Task: estimate the r²SCAN result for AlBS3 (space group P63).
Answer: formation energy -0.8 eV per atom